compound, space group, case, functional, remark, result
lead zirconium oxide, Pbam, "Co(Pb) center, on the 4g site with 4 O neighbours at a mean 2.50 Å, in the growth that favours it most, with chemical potentials relative to the elements of 0 eV for Co and -0.06 eV for Pb", r2SCAN with HSE06 band edges, the defect may not keep this charge in a larger cell; not checked against measurements, formation energy E_f of the defect with charge +5 for a Fermi level at the top of the valence band -1.06 eV
indium(III) arsenide, F-43m, "under a constant hydrostatic pressure of 8 GPa, in shear on (111) along [11-2], other stresses relaxed, stress and strain counted from the hydrostatic state", HSE06 on r2SCAN geometries, not checked against measurements, ideal shear strength (estimated at the r2SCAN peak strain) 2.80 GPa
an Al vacancy near the interface of SiO2 on the polar faces of Al0.25Ga0.75N, -, "0.6 Å into the Al0.25Ga0.75N from interface 1, the metal face, (0001), of Al0.25Ga0.75N against SiO2, at a site bonded to 3 N + 1 O", TASK, one site in one model; includes a wider rearrangement of the stack; a broken-symmetry spin state; the same calculation in HSE06 missed its lab check, U_eff = E(q+1) + E(q−1) − 2E(q) at q = +1 0.07 eV; U_eff = E(q+1) + E(q−1) − 2E(q) at q = 0 -0.77 eV
amorphous 1:4:1 indium-gallium-zinc oxide, -, "Zn atom (bonded to 5 O; 3.80 Å from the defect) at interstitial H (charge +1; as a hydroxyl; nearest metals Zn at 2.5 Å, Ga at 2.5 Å, Ga at 2.6 Å, Zn at 2.6 Å and Ga at 2.7 Å)", DFT-r2SCAN, "not checked against measurements; a learned potential made the glass; without the cell's charged background, about 0.2 eV higher per unit of positive charge; with the core hole its sign may differ", "initial-state Zn 1s core-level binding energy shift relative to the Zn average in the defect-free film -0.12 eV; ΔE_B(Zn 1s, initial state) with respect to the same site in the defect-free cell -0.11 eV"
wurtzite GaN with Mg replacing Ga at the 180° domain wall on (11-20), -, "the armchair inversion boundary, charge -1, one defect per 114 Å² of wall, wall moving held flat", r2SCAN+rVV10, not checked against measurements, intrinsic domain-wall motion barrier (no defect) for the same wall area 2.263 eV
gaseous InBr3(OMe2), -, name: tribromo(dimethyl ether)indium, binary-encounter-Bethe (BEB) theory on G0W0 levels//ωB97X-D3(BJ), not checked against measurements, ⟨σ_ion v⟩ for Maxwellian electrons at kT_e = 2 eV 7.4e-16 m³/s; ⟨σ_ion v⟩ for Maxwellian electrons at kT_e = 3 eV 6e-15 m³/s; ⟨σ_ion v⟩ for Maxwellian electrons at kT_e = 5 eV 3.8e-14 m³/s; ⟨σ_ion v⟩ for Maxwellian electrons at kT_e = 10 eV 1.8e-13 m³/s
zinc-blende GeSi, -, "Re(Si) center, an ordered alloy, in its lowest form at each charge", DFT-HSE06, not checked against measurements, "relaxation volume ΔV_rel of the 0 charge state 3.4 Å³; minimum dE_f/dε over defect orientations for biaxial tensile strain in the (001) plane, charge state 0 -30 meV/%; (dE_f/dε_∥)_max over orientations, (001) biaxial strain, tension positive, q = 0 -9 meV/%; strain derivative of the defect formation energy for uniaxial stress along [110] (tensile strain positive), charge state 0, minimum over defect orientations -14 meV/%; highest slope of formation energy vs. tensile strain among defect orientations, uniaxial stress along [110], charge 0 -4 meV/%"
a-SiO2 with 4.1 F atoms/nm², -, "etch step (*O)SiF3 + ClF3(g) → *OClF2 + SiF4(g) (ClF3 breaking the last Si-O back bond; once the site has reacted with 2 HF), at the Si that starts bonded to F at 1.56, F at 1.57, F at 1.57 and O at 1.60 Å, whose 1.60 Å bond breaks, 1.45 nm² cell", r2SCAN+rVV10, "one edge is a state of the slab's back; one patch of a glass that a learned potential made; one site of one small amorphous model; the surface is metastable, as it has a lower form", "E_LUMO of the reacted slab (E_vac = 0, any gas product removed) -4.89 eV"
the reactant complex of the gas-phase silylation RhCl3 + SiH2Cl2 → Rh(SiHCl2)Cl2 + HCl, -, singlet, ωB97M-V//ωB97X-D3(BJ), not checked against measurements; a ground state's spin is unsure, "H_rel (298 K, separated reactants as zero) -63.2 kJ/mol"
a-Al2O3 on a-InGaZnO4, -, Ga atom (bonded to 3 O at 1.88 to 2.10 Å and 1 Zn at 2.46 Å; 1.4 Å from the defect's centre; 2.7 Å into the amorphous InGaZnO4 from the interface) at an O vacancy (charge 0; 3.9 Å into the amorphous InGaZnO4 from the interface) in a stack, r2SCAN ΔSCF on HSE06 geometries, atoms' shifts narrowly missed their lab check; one small model of the interface; includes a wider rearrangement of the stack, gallium 2p binding energy minus its average over the interior of the amorphous InGaZnO4 lacking the defect -1.09 eV
bare β-Ga2O3 (010) surface, -, "Si atom (in C4H12NSi; bonded to N and 2 C, and to O of the surface) of reacted SiMe2(NMe2)2 (split into C4H12NSi (on Ga and O) and C2H6N (on Ga)), coverage 0.73 per nm²", r2SCAN ΔSCF on r2SCAN+rVV10 geometries, "its lab check passed, but had no case like this; the surface is metastable, as it has a lower form; other products may be lower", "E_B(Si 2p3/2) (adsorbate-free surface E_vac = 0, calibrated to one experimental line) 107.68 eV"
clean Ir(111), -, "recoil ejection of Ir from the surface, kick along the outward normal to the Ir atom, which has 9 Ir-Ir bonds to the surface and is outermost, 0.76 nm² cell at 0 K", RPBE on r2SCAN geometries, the same calculation in r2SCAN missed its lab check on differences between elements' cohesive energies, unrelaxed removal energy of neutral Ir (all atoms fixed) 8.05 eV
β-phase Si3N4 (0001) surface functionalized with fluorine at 6.0 atoms/nm² and NH at 6.0 groups/nm², -, "etch step (*N)2(*NH)SiF + HF(g) + NH3(g) → (*N)(*NH)SiF2 + *NH + NH3(g) (HF breaking the Si-N back bond (to *N), with NH3 as the proton's relay), 1.50 nm² cell", rev-vdW-DF2//r2SCAN+rVV10, r2SCAN+rVV10 missed its lab check on barriers; a better way to the gas may need less, "overall barrier height (greatest energy of any state above any preceding one, desorption steps included) 1.39 eV"
"H interstitial (H_i) near the interface, o-Hf0.5Zr0.5O2(100) on a-Al2O3", -, "2.1 Å into the amorphous Al2O3 from interface 2, bonded to 1 O at charge +1, bonded to 1 Al at charge -1", DFT-HSE06, one site in one model; a metastable level; this method missed its lab check, "Fermi energy, from the orthorhombic Hf0.5Zr0.5O2 VBM, at which charge states 0 and -1 are equally stable 2.16 eV; (0/-1) CTL below the CBM of orthorhombic Hf0.5Zr0.5O2 3.40 eV; (0/-1) charge transition level above the a-Al2O3 VBM 1.76 eV; trap depth below the conduction band of amorphous Al2O3, 0/-1 transition 3.67 eV"
zinc-blende gallium(III) arsenide, F-43m, "Fe(i) center, in its lowest form at each charge", DFT-HSE06, -, "relaxation volume (charge state +2, electron reservoir at the VBM) 17.1 Å³; charge-state +2 relaxation volume, Fermi level pinned to the conduction band edge 54.6 Å³; change in formation energy per unit tensile biaxial strain in the (001) plane for charge state +2 with the Fermi level at the valence band maximum -89 meV/%; rate of change of the formation energy with uniaxial-stress tensile strain along [110], q = +2, Fermi energy at the valence band edge, lowest value over orientations -46 meV/%; formation energy change per unit tensile strain under [110] uniaxial stress, highest value over orientations, q = +2, E_F at the valence band maximum -41 meV/%"
"hydroxylated monoclinic HfO2(-111), with 2.3 terminal OH and 2.3 bridging OH per nm²", -, "reaction O-Ta(NtBu)(NEt2)2* + H2O → O-Ta(NtBu)(NEt2)(OH)* + HNEt2 (co-reactant's ligand exchange; following O-H* + Ta(NtBu)(NEt2)3 → O-Ta(NtBu)(NEt2)2* + HNEt2; the grafted Ta is bonded to two O of the surface), 1.31 nm² cell", transition-state theory on ωB97M-V//r2SCAN+rVV10, r2SCAN+rVV10 missed its lab check on barriers; a higher saddle may lie on the way; the barrier may be largely the molecule's release from another site, log10 of the reaction rate per free site in s⁻¹ from the gas at 1 Torr and 300 °C 1.8; log10 of the reaction rate per free site in s⁻¹ from the gas at 1 Torr and 400 °C 1.8; log10 of the rate constant in s⁻¹ from the adsorbed state at 100 °C -2.8; log10 of the rate constant in s⁻¹ from the adsorbed state at 200 °C 0.5; log10 of the rate constant in s⁻¹ from the adsorbed state at 300 °C 2.6; log10 of the rate constant in s⁻¹ from the adsorbed state at 400 °C 4.1
bond cleavage in SiHCl3* giving SiCl3* + H* on Si-terminated C54-TiSi2(111) after preadsorption of 8.8 Br atoms nm⁻², -, 1.36 nm² cell, optB88-vdW//rev-vdW-DF2, the same calculation in rev-vdW-DF2 missed its lab check on clean surfaces' barriers; the surface itself rearranges; the layer has a lower arrangement that the search missed; the search may have missed a lower arrangement of the layer; may include a further rebuilding of the surface; the layer is metastable, forward activation barrier from the adsorbed reactant 1.67 eV
"scission of Si3H8* into SiH3SiH2* and SiH3* on Si-terminated MoSi2 (112) in its tetragonal form, precovered with 5.6 I atoms per nm²", -, 1.24 nm² cell, r2SCAN+rVV10//rev-vdW-DF2, "the same calculation in rev-vdW-DF2 missed its lab check on clean surfaces' barriers; the barrier may be far too high, as the path may not begin at the reactant's lowest pose; the surface itself rearranges; the layer rearranges into a higher form than its reference, and a lower one may exist; the search may have missed a lower arrangement of the layer; only an estimate, as no saddle converged", "transition-state level on the energy profile, with the gas-phase reactant as zero 2.25 eV; transition-state destabilization relative to the clean surface, both energies referenced to the gas (positive = less stable) 2.28 eV"
bixbyite indium sesquioxide, -, "Mg(In)-Mo(In) complex, in its lowest form at each charge", DFT-HSE06, the supercell may bias an open shell's anisotropy; not checked against measurements, "lowest eigenvalue of the elastic dipole tensor in charge state +1, with the Fermi level at the VBM (positive for lattice expansion) -9.8 eV; elastic dipole P_mid (intermediate eigenvalue, positive for outward expansion of the crystal), charge +1, E_F = VBM -8.7 eV; largest elastic dipole eigenvalue at charge +1, Fermi energy at the valence-band maximum (positive if the lattice expands) -6.8 eV"
H-covered 4H-SiC(0001) with one adatom bound to each topmost Si, -, "etch step (*C)3Si• + Br2(g) → (*C)3SiBr + Br(g) (the dangling bond taking Br from Br2), 0.98 nm² cell", HSE06-D3(BJ)//r2SCAN+rVV10 with a CCSD(T) cluster correction, this method missed its lab check on barriers; no saddle was found; on the hexagonally stacked one of this polytype's two terraces; semilocal DFT tends to lower or remove radicals' barriers, "overall barrier height (greatest energy of any state above any preceding one, desorption steps included) 0.16 eV"
Zn_Si near the interface of an a-SiO2 layer on a-InGaZnO4 (model #2), -, "5.7 Å into the amorphous SiO2 from interface 2, at a site bonded to 4 O, Fermi level at the VBM of amorphous InGaZnO4, against hcp Zn and Si", HISS, one site in one model; not converged with the cell's size; a hybrid's energy for a metal is a doubtful reference; not checked against measurements, formation energy of the 0 charge state 8.99 eV
"Si(OSiH3)2(OH)-CH3 + H2O reaction (aqueous, NH3-assisted, Si-C cleavage, low-k OSG cluster model)", -, "3 further explicit waters, etchant at 1 mol/L, associative path", ωB97M-V/SMD//B3LYP-D4, this method missed its lab check, gas-phase electronic component of the free-energy barrier at 25 °C 112.2 kJ/mol; continuum solvation contribution to ΔG‡ at 25 °C -12.3 kJ/mol; vibrational zero-point term in the activation Gibbs energy at T = 25 °C 4.8 kJ/mol; thermal enthalpy term in the activation free energy at 25 °C -3.6 kJ/mol; entropy term (-TΔS) of the free energy barrier at 25 °C 63.6 kJ/mol
amorphous SiO2 with an orthorhombic Hf0.5Zr0.5O2(100) overlayer, -, Hf atom (bonded to 6 O at 1.99 to 2.59 Å and 1 H at 2.03 Å; bonded to the added H; 0.8 Å into the orthorhombic Hf0.5Zr0.5O2 from the interface) at an O vacancy with added 2 H (charge +2; at the interface) in a stack, HSE06 ΔSCF, atoms' shifts narrowly missed their lab check; one small model of the interface; the alloy is an ordered stand-in; the frozen core made Hf's shifts 21% too large in test molecules, ΔE_B(Hf 4f) relative to the mean defect-free o-Hf0.5Zr0.5O2 line 0.65 eV
H_O (one H on an O site) in amorphous In-Sn-Zn oxide with In:Sn:Zn = 3:1:2, -, mean over sites, HSE06 + transition-state theory with r2SCAN prefactors, a learned potential made the glass; not checked against measurements; in r2SCAN it would probably ionise first at some sites, "log10(k/s⁻¹) for the lowest-barrier M–H → hydroxyl conversion at 100 °C, q = +1 -1.5; log10(k/s⁻¹) for the lowest-barrier M–H → hydroxyl conversion at 250 °C, q = +1 2.7"